Computed values

r2SCAN meta-GGA predicts that O-site H (H_O) in a low-density amorphous InGaZnO4 model (5.53 g/cm³) (H bound to Ga/Zn at 1.62/1.72 Å, q = -1, no O closer to H than the one at 2.67 Å) (remark: a learned potential made the glass; this method's wavenumbers just missed their lab check) has a highest-frequency H vibrational mode (harmonic) of 1766 cm⁻¹ and a Bader atomic charge of H of -0.47 e. r2SCAN meta-GGA predicts that an O vacancy holding one H in amorphous In-Zn oxide (In:Zn = 2:1) (H bound to In/Zn at 1.86/2.14 Å, q = +1, no O closer to H than the one at 2.62 Å) (remark: a learned potential made the glass; this method's wavenumbers just missed their lab check) has a highest-frequency H vibrational mode (harmonic) of 1276 cm⁻¹ and a Bader atomic charge of H of -0.46 e. r2SCAN meta-GGA gives an O vacancy holding one H in amorphous In-Ga oxide (In:Ga = 1:2) (two H–Ga bonds (1.68 Å, 1.80 Å), first O neighbour of H at 2.34 Å, defect in the -1 charge state) (remark: a learned potential made the glass; this method's wavenumbers just missed their lab check) a highest-frequency H vibrational mode (harmonic) of 1605 cm⁻¹ and a Bader atomic charge of H of -0.54 e. r2SCAN meta-GGA gives an O vacancy holding one H in amorphous In-Ga-Zn oxide (In:Ga:Zn = 2:1:2) (charge -1, with H bonded to Zn at 1.60 Å, In at 2.31 Å, In at 2.32 Å, and 2.73 Å from the nearest O) (remark: a learned potential made the glass; this method's wavenumbers just missed their lab check) a highest-frequency H vibrational mode (harmonic) of 1560 cm⁻¹ and a Bader atomic charge of H of -0.47 e.